| compound | symmetry | case | method | remark | result |
|---|---|---|---|---|---|
| SrCuGa6 | P4/mmm | neutral Ga vacancy (next to 2 Cu and 3 Ga), 32-atom cell, from the pure elements | vdW-DF3-opt2 | doubtful: it includes the strain energy of another functional's geometry | formation energy E_f 0.97 eV |
| Yb-Pd compound YbPd₂ | Fd-3m, no. 227 | - | SevenNet-l3i5 (machine-learned potential) | - | compression modulus 108 GPa |
| RuCoNi | I4mm | - | LDA | doubtful | total magnetic moment per atom 0.47 Bohr magnetons per atom |
| Pu-Pt compound PuPt₅ | Cm, no. 8 | substitutional Au on the Pt site (AuPt) (site 3 of 3), 1 in every 30 substituted | PBEsol | - | a-axis length 9.090 Å; b 5.252 Å; c-axis length 5.257 Å; doped-site bond distance d_avg, averaged over the 6 nearest neighbours 2.654 Å; change in average atomic volume 0.375 % |